crystal, case, method, remark, "log10 of the equilibrium fractional coverage of the molecular (non-dissociated) precursor state at 250 °C, ignoring its reactions"
a-HfO2 with a surface OH coverage of 6.7 per nm², "(cyclopentadienyl)tris(dimethylamido)hafnium adsorbed on a full inhibitor layer of HCOOH (bound by HCOOH + OH* → CHO2* + H2O; 6.7 per nm²), in-plane cell area 1.19 nm², pressure of the gas 10 Pa", transition-state theory on ωB97M-V//r2SCAN+rVV10, not checked against measurements; one patch of a glass that a learned potential made; with estimated vibrations, -4.8
amorphous SiO2 with 4.1 OH per nm², "1,3-diisopropylimidazol-2-ylidene adsorbed, 1.45 nm² cell, gas at 10 Pa", transition-state theory on rev-vdW-DF2//r2SCAN+rVV10, not checked against measurements; one patch of a glass that a learned potential made; the slab has a lower form, -0.3